Simulation summary

Crystal; Symmetry; Case; Method; Remark; Result; experiment
(001) Nb2B3 surface; Cmcm, orthorhombic; 6.2 Å film; r2SCAN+SOC; -; density of states within about 0.2 eV of the Fermi level 0.347 states/eV per atom; -
(001) scheelite CeNbO4 surface; -; 11.2 Å film; PBEsol; -; "mean distance to the nearest neighbour 1.950 Å; distance between the film's outermost nuclei 10.20 Å; shortest distance between two atoms 1.826 Å"; -
(100) KAu3Sn3 surface; Pmmn, orthorhombic; 9.3 Å film; HSE06; -; work function 3.8 eV; -
(100) CoTeO3 surface; Pnma, orthorhombic; 12.0 Å film; HISS; not the ground state; electron affinity 3.1 eV; -
CrCo2Zn2; I4/mmm, tetragonal; -; r2SCAN; -; density of states within about 0.4 eV of the Fermi level 0.683 states/eV per atom; -
Ga7AlN5As3; Cm, monoclinic; -; r2SCAN; -; "lattice constant a 23.88 Å; lattice constant b 3.457 Å; lattice constant c 6.005 Å"; -
reidite (ZrSiO4); I41/a; S substituting for O, 1 in 16; HSE06; -; "theoretical widest gap near the Fermi level 4.300 eV; theoretical gap between filled and empty levels 4.300 eV"; undoped ZrSiO4 (amorphous): band gap 6.0 eV
CeAgPb; P63mc; Sb substituting for Pb, 1 in 12; r2SCAN; -; "net spin moment of the cell 13.26 μB; largest spin moment on one atom 1.069 μB"; -
Ti4WC4N; R-3m, rhombohedral; neutral W monovacancy (VW), 40-atom cell, from the pure elements; PBEsol; -; formation energy 4.3 eV; -
In6Ga2P3As5; P1; neutral P vacancy (next to 2 Ga and 2 In), 32-atom cell, from the pure elements; PET-OMat-S (machine-learned potential); -; formation energy 2.3 eV; -
(11-20) ordered ZrSb0.5As0.25P0.25 surface; P-3m1, trigonal; 7.7 Å film; vdW-DF-C09; doubtful: it includes the strain energy of another functional's geometry; surface energy 1.8 J/m²; -
Mg15Y; P-6m2, hexagonal; Mg-site Cd (CdMg) (site 1 of 5), 1 in 45; r2SCAN; -; substitution energy -0.2 eV; -